First-principles data

With TASK, we obtain for interstitial O near the interface of amorphous SiO2 on amorphous InGaZnO4 (model 2) (4.0 Å into the amorphous InGaZnO4 from interface 2, bonded to 2 In + 1 Zn at charge +1, bonded to 2 In + 1 Zn at charge -2) (remark: one site in one model; a metastable level in HSE06; the glass itself may hold the carrier; the defect moves or rebonds away from this site; not converged with the cell's size; its depth differs with its charge; the same calculation in HSE06 missed its lab check) a (-1/-2) charge transition level above the a-InGaZnO4 VBM of 0.28 eV.